First-principles data

[PBEsol] Si(001)-(2×1) slab with the remaining surface sites passivated by hydrogen, band of the bend of SiH bonded to Ge and two Si (2 modes per cell) at the reacting site after the step Cl* + H* → HCl(g) (with one atom from each of two neighbouring top atoms that aren't dimerised (SiH-Cl and GeH-H); each site atom also has an outer H), slab model with a cell area of 2.4 nm² (remark: not checked against measurements; the product may have lower forms): IR intensity per cell from the dynamic dipole normal to the surface = 0.1 km/mol